At the optPBE-vdW level, ZnMgO2 (Pmn21) (+0.8% equibiaxial strain in (001)) shows a computed band-gap energy of 1.84 eV. When Mg0.5Zn0.5O (alloy) is measured, the band gap is 4.5 eV (film, metastable solid solution).

At the PBEsol level, MoRuTi2N2 (Imm2) (remark: without LO-TO splitting) shows an ω_max(Γ) of 630 cm-1.